Simulation summary

LuSi [#63]; MACE-MPA-0 (machine-learned potential); lowest zone-center optical phonon frequency (negative if imaginary) 87.99 cm^-1
NbMo [C2/m]; DFT-r2SCAN; average distance from the Nb site to its 14 nearest neighbors 2.976 angstrom
Kr [#223]; rVV10; calculated band gap 6.45 eV; vs measured: Kr (solid): band gap 11.6 eV (direct)
In₂SnTe₅ [#1]; DFT-HSE06 (remark: without LO-TO splitting); highest Γ-point phonon frequency 184 cm^-1